Calculated properties

With rev-vdW-DF2, we obtain for the reaction Al(CH3)2BrCl* + TiBr3* → Ti(CH3)Br3* + Al(CH3)BrCl* on Al-terminated Al3Ti(110) (remark: the saddle is only one stage's, and another may be higher; DFT didn't follow the whole path) an Al–C distance in the transition state, breaking bond of 2.39 Å, a carbon-titanium distance in the activated complex (bond being formed) of 3.02 Å, an imaginary frequency of the transition state (magnitude, rigid slab) of 44 1/cm, a Bader charge on the adsorbate in the transition state (net) of -1.69 e and a ZPE correction to E_a,fwd of 0.01 eV.
With r²SCAN, we obtain for an O vacancy holding one H in amorphous In-Ga-Zn oxide (In:Ga:Zn = 2:3:1) (charge 0, with H bonded to Zn at 1.73 Å, In at 1.84 Å, and 2.42 Å from the nearest O) (remark: a learned potential made the glass) a H Bader charge of -0.40 e.
Calculations on indium arsenide (InAs) (space group F-43m) with r²SCAN yield a Bader charge of In (on the site beside 4 As) of 0.83 e and a Bader charge of As (on the site beside 4 In) of -0.83 e.
With r²SCAN, we obtain for an In atom (bonded to 6 O; 2.79 Å from the defect) at interstitial H (charge +1; as a hydroxyl; nearest metals In at 2.6 Å, Zn at 2.7 Å, In at 2.7 Å, Ga at 2.7 Å and In at 2.8 Å) in a-InGaZnO (In:Ga:Zn = 3:1:1) (remark: not checked against measurements; a learned potential made the glass; without the cell's charged background, about 0.2 eV higher per unit of positive charge; with the core hole its sign may differ) an In 1s binding energy shift in the initial-state approximation, relative to the In mean in the pristine film of 0.79 eV and an initial-state In 1s core-level binding energy shift relative to the same atom in the defect-free structure of 0.19 eV.
Calculations on an In atom (neighbours O at 2.05, 2.09, 2.10, 2.16 and 2.20 Å; nearest metal Ga at 3.00 Å; 4.78 Å from the defect) at an O vacancy holding one H (charge 0; as H on metal; the missing O was bonded to 3 In and 1 Zn; nearest metals In at 1.8 Å, Zn at 2.2 Å, In at 2.5 Å, In at 2.7 Å and In at 2.8 Å) in InGaZnO4 in a low-density amorphous state at 5.53 g/cm³ with r²SCAN (remark: not checked against measurements; a learned potential made the glass; it may ionize in a larger cell; this method's Ga and In couplings were 30 to 70% too small in two measured radicals; the isotropic part lacks core polarization; this form is never the stable one in HSE06) yield a ¹¹⁵In isotropic hyperfine coupling constant of 61.1 MHz, a ¹¹⁵In HFCC (smallest-magnitude principal component) of 60.4 MHz, a ¹¹⁵In HFCC (intermediate-magnitude principal component) of 60.7 MHz and a principal value of A(¹¹⁵In) with the largest magnitude of 62.1 MHz.
Calculations on gaseous ZnH2 with PBE0-D3(BJ) yield a dipole moment of 0.00 D, an energy of the highest-lying occupied molecular orbital of -8.05 eV, a calculated HOMO–LUMO gap of 7.32 eV, a ZPVE of 31.2 kJ mol⁻¹, a S°(298 K) of 201 J/(mol K) and a strongest infrared absorption peak, harmonic wavenumber of 1944 1/cm.
With B2GP-PLYP-D3(BJ)//ωB97X-D3(BJ), we obtain for gaseous Mg(iPr-amd)2 (name: bis(N,N'-diisopropylacetamidinato)magnesium) (remark: not checked against measurements) a VIE of 7.11 eV and an adiabatic IE of 6.87 eV.
With r²SCAN, we obtain for B replacing As in cubic gallium arsenide (charge 0, atom: As with 4 Ga at 2.40 to 2.49 Å, 4.4 Å from the defect) a ground-state partial charge on arsenic from Bader analysis of -0.66 e and a Bader charge difference Δq of As (defective minus pristine crystal) of 0.01 e.